Calculated properties

Formula	Space group	Method	Density of electronic states at εF [per eV per atom]
Au1 Gd2	No. 62	DFT (r2SCAN)	0.74
YbRhIn2	Cmcm	DFT (r2SCAN)	0.75
Ni3 S1 Se3 V1	No. 160	DFT (r2SCAN)	0.35
Al1 Nb2 Ru3	No. 65	DFT (r2SCAN)	0.51
Ru5 Sc1 Ta4	No. 123	DFT (r2SCAN)	0.74
Cr4 Ir3 Rh1	No. 51	DFT (r2SCAN)	0.76
Be4 Cr1 Ir1	No. 216	DFT (r2SCAN)	0.16
Zr4NiSi4	C2/m	DFT (r2SCAN)	0.56
Ni1 Zn1 Zr4	No. 97	DFT (r2SCAN)	1.14
Cu2Si	P-62m	DFT (r2SCAN)	0.22
hexagonal Nb5Si3	-	DFT (r2SCAN)	0.51
Ba3 Nb1 P4	No. 62	r2SCAN+rVV10	0.12
Mn2 Pd1 S4	No. 227	DFT (r2SCAN)	0.32
Co1 S1 Y2	No. 63	DFT (r2SCAN)	0.30
In1 S2 Zr1	No. 160	DFT (r2SCAN)	0.49
Ca1 Sn8 Sr2	No. 12	DFT (r2SCAN)	0.32
Cu6Zn8Ga	R-3	DFT (r2SCAN)	0.32
Ge4 La2 Pd3 Rh1	No. 115	DFT (r2SCAN)	0.55
B2 Ca2 Rh5 Ti1	No. 127	DFT (r2SCAN)	0.29
Cu1 Mg3 Ru2 Sn3	No. 189	DFT (r2SCAN)	0.41
As1 P3 Pd4 Sr2	No. 115	DFT (r2SCAN)	0.48
Mn2 Zr1	No. 166	DFT (r2SCAN)	0.80
Mg1 Ni3 Zn4	No. 123	DFT (r2SCAN)	0.42
Ni3 Pd3 S8	No. 166	DFT (r2SCAN)	0.43